DFT results

At the WC level, KO₃Br (R3m) (+1.2% equibiaxial strain in (0001)) shows a calculated smallest valence-to-conduction band gap at the same k-point of 3.695 eV.
According to HSE06@PBE, hexagonal diamond Si (P63/mmc) (+2.25% shear strain between [1-100] and [11-20]) has a calculated smallest valence-to-conduction band gap at the same k-point of 1.558 eV. Experimentally, unstrained Si (Fd-3m) has a smallest direct gap of 3.5 eV (single crystal, approximate).
At the GW (G0W0@LDA) level, GaP (+1.6% (001) biaxial strain, out-of-plane dimension fixed) shows a calculated smallest valence-to-conduction band gap at the same k-point of 2.319 eV. In the lab, unstrained GaP (F-43m) shows a smallest direct gap of 2.78 eV (298 K, at zone centre).
According to HSE06, rock-salt NaCl (Fm-3m) (at 6 GPa) has a calculated smallest valence-to-conduction band gap at the same k-point of 7.347 eV. In experiments on NaCl (Fm-3m) at ambient pressure, the band gap is 8.97 eV.